DFT results

Calculations on the (101) facet of YAg₂Si₂ (yttrium silver silicide) (No. 139) (terminated by Y over Ag) with r2SCAN meta-GGA yield an E_vac − EF of 2.69 eV.

Calculations on migration of the Zr interstitial in wurtzite GaN (doubly positive) with RPA+ on r²SCAN's orbitals (remark: this method missed its lab check) yield a migration energy barrier Em within the (0 0 1) plane of 1.58 eV.

With r2SCAN meta-GGA, we obtain for a random alloy of InGdO3 (Ia-3) a mixing energy per atom (ΔE_mix) of 44.2 meV per atom, an interaction parameter of mixing Ω_mix of 0.442 eV per shared site, a net spin magnetic moment per atom of 0.00 μB/atom, a density ρ of 7.37 g/cm3 and a volume in excess of the Vegard's law prediction of 0.3 %.

With HSE06 hybrid DFT, we obtain for a substitutional Sr impurity at the Cs site (Sr_Cs) in CsSbPo₂ (No. 14) a trap level Et − Ev (+1/0) of 0.75 eV and a trap depth Ec − Et (+1/0) of 0.00 eV.